ordered Hg0.25Zn0.75S0.25Te0.75(11-20) [P3m1, no. 156], 8.5 Å film by PBEsol => ionization potential (IP) 5.26 eV
ordered Ga0.875Al0.125Te0.375Se0.625 [P3m1, no. 156] by DD-r²SCANH => calculated width of the largest electronic gap close to E_F 1.609 eV, calculated HOMO-LUMO gap 1.609 eV
RbK2I3 [Immm, no. 71], barium substituting for potassium, 1 in 10 by HSE06 (remark: doubtful) => energy of substitution 0.89 eV
TaIrAl [P-62m], (10-10) surface, 6.4 Å film by PET-MAD-S 1.6 (machine-learned potential) => specific surface energy 2.58 J m⁻²